{"compound": "Si3N4/GaN structure with polar interfaces", "system": "N atom (bonded to 2 Si at 1.74 to 1.75 Å and 1 Ga at 1.97 Å; 0.0 Å from the defect's centre; 1.3 Å into the amorphous Si3N4 from the interface at the Ga face (0001) of GaN) at an N dangling bond (backed by two Si and one Ga) (charge 0; spin moment 1 μB; 1.3 Å into the amorphous Si3N4 from the interface at the Ga face (0001) of GaN) in a stack", "method": "r²SCAN ΔSCF on HSE06 geometries", "remark": "atoms' shifts narrowly missed their lab check; one small model of the interface; the mean of any spin-split line; the carrier is trapped on other atoms nearby", "N 1s binding energy shift with respect to the same atom without the defect [eV]": -1.77}
{"compound": "amorphous In-Ga-O with In:Ga = 2:1", "system": "O atom (bonded to 2 In and 1 Ga; 3.99 Å from the defect) at an O vacancy with one H 4.1 Å away (charge -1; as H on metal; the missing O was bonded to 1 In and 2 Ga; the metals nearest to the vacant site are In at 1.6 Å, In at 1.6 Å, In at 2.9 Å, In at 3.2 Å and Ga at 3.5 Å)", "method": "LAK on r²SCAN geometries", "remark": "such values missed their lab check; a learned potential made the glass; metals trap two of the electrons, and in HSE06 such forms are almost never as stable as charge +1", "electric quadrupole coupling constant C_Q of the O-17 nucleus [MHz]": 5.12}